| Crystal | Symmetry | Case | Functional | Median mean free path of heat-carrying phonons [nm] | Median vg (heat carriers) [km s⁻¹] | Median heat-carrier lifetime [ps] |
|---|---|---|---|---|---|---|
| ZnCoO₃ | #15 | calculated at 300 K | r2SCAN+U | 110 | 3.4 | 27 |
| SrAl2Si2O8 | P-3c1 | at 300 K | DFT (r2SCAN) | 16 | 3.1 | 6.3 |